DFT results

According to r2SCAN, Zr3RhGa5 (P-62m) has a volume of 17.2 Å³/atom.
At the r²SCAN+rVV10 shifted to the HSE06 gap level, C14H4Br10 (P-1) shows a refractive index at long wavelengths of 1.96, an electronic permittivity of 3.83, a refractive index at 589 nm of 2.02, a birefringence at long wavelengths of 0.478, a birefringence at 589 nm of 0.539 and a Abbe number of 21.
At the r2SCAN level, BaPd2Ge (R-3m) shows a mean Bader basin volume (Ba) of 28.1 Å³, a mean Bader basin volume (Pd) of 22.3 Å³ and a mean Bader basin volume (Ge) of 21.2 Å³.
At the r²SCAN shifted to the HSE06 gap level, LaSbF8 (P2_1/m) shows an onset of direct absorption at 1 per μm of 6.81 eV, a theoretical onset above band gap of 0.38 eV, an onset of direct absorption at 10 per μm of 8.47 eV, a direct absorption at 589 nm of 0.00 per μm and an efficiency of an ideal solar cell 0.5 μm thick by direct absorption of 0.0 %.
At the r²SCAN+rVV10 level, Ba19In9N9 (C2/m) shows a states at the Fermi level per eV per atom of its element (Ba 5d) of 0.12, a states at the Fermi level per eV per atom of its element (In 5s) of 0.038, a states at the Fermi level per eV per atom of its element (In 5p) of 0.66 and a states at the Fermi level per eV per atom of its element (N 2p) of 0.25.
At the r2SCAN level, SrRh2GaGe (P4/nmm) shows a shear modulus of 44.1 GPa, a Young's modulus of 117 GPa, a Poisson ratio of 0.33, a density of 7.74 g/cm³, a hydrostatic bulk modulus of 115 GPa and a universal anisotropy index of 0.17.
According to r2SCAN, La2Y3Ru2 (C2/m) has an elastic constant (C11) of 66.6 GPa, an elastic constant (C12) of 33.4 GPa, an elastic constant (C13) of 22.2 GPa, an elastic constant (C22) of 103 GPa, an elastic constant (C23) of 34.9 GPa and an elastic constant (C33) of 82.3 GPa.
At the r²SCAN+rVV10 level, LiLuP2S6 (C2/c) shows an electrons per atom (filled shells, Lu 5d) of 1.8, an electrons per atom (filled shells, Lu 4f) of 14, a band centre from the valence band top (filled shells, Lu 4f) of -3.63 eV, an electrons per atom (filled shells, P 3p) of 2.9, an electrons per atom (filled shells, S 3p) of 4.6 and a band centre from the valence band top (filled shells, S 3p) of -1.99 eV.
According to r2SCAN, PbHfSi2O7 (C2) has a r2SCAN gap without the coupling of 4.16 eV.
At the r2SCAN level, Ti3Ir3Ge2Si (P-62m) shows an elastic constant (C11) of 387 GPa, an elastic constant (C12) of 168 GPa, an elastic constant (C13) of 140 GPa, an elastic constant (C33) of 323 GPa and an elastic constant (C44) of 96.3 GPa.
According to r²SCAN+U, BaMnSnF6 (P3) has a net magnetic moment of 0.00 μB/atom.
According to r²SCAN+rVV10, Ti5Te8 (C2/m) has a largest spin moment within a sphere of 0.68 μB.
At the r2SCAN level, In2Sn (R-3m) shows a nearest neighbours (In–Sn) of 3.00 Å.
At the r2SCAN level, HfB12 (Fm-3m) shows a bulk modulus of 242 GPa.
At the r2SCAN level, LaCu2AlS4 (I222) shows an electron mass (along a) of 0.64 m_e, an electron mass (along b) of 0.94 m_e and an electron mass (along c) of 2.0 m_e.
At the r2SCAN level, Mg3Au4In4 (Immm) shows a states at the Fermi level of 0.34 per eV per atom.
According to r2SCAN, Co4IrGa5 (P4/mmm) has a resistivity times mean free path along worst axis of 34.5 ×10⁻¹⁶ Ω m².
At the r2SCAN level, Nb2VMo8 (P1) shows a volume of 15.8 Å³/atom.
At the r²SCAN+U level, BiNiO3 (R3) shows a magnetisation of 0.20 T and a spin polarisation at Fermi level of 100 %.
According to r2SCAN, Sc3Ga4Ge2 (P-62m) has a nearest neighbours (Ga–Ge) of 2.57 Å, a nearest neighbours (Ga–Ga) of 2.67 Å and a nearest neighbours (Sc–Ga) of 2.68 Å.
At the r2SCAN level, BaCrN2 (Cmce) shows a states at the Fermi level per eV per atom of its element (Ba 5d) of 0.067, a states at the Fermi level per eV per atom of its element (Cr 3d) of 0.48 and a states at the Fermi level per eV per atom of its element (N 2p) of 0.082.
According to r²SCAN+rVV10, Y2InSe (R-3m) has a mean Bader basin volume (Y) of 17.4 Å³, a mean Bader basin volume (In) of 39.6 Å³ and a mean Bader basin volume (Se) of 30.9 Å³.
At the HSE06 level, Cs2Ag2UTe4 (C2/m) shows a theoretical least direct gap of 1.37 eV.
At the r²SCAN+rVV10 level, NdTmH2Br4 (P-6m2) shows an electron density of states mass of 6.7 m_e, an effective density of conduction states at 300 K of 4.3e+20 per cm³, a distance to the next conduction band of 0.00 eV, a hole mass of 2.9 m_e, a hole density of states mass of 3.8 m_e and an effective density of valence states at 300 K of 1.9e+20 per cm³.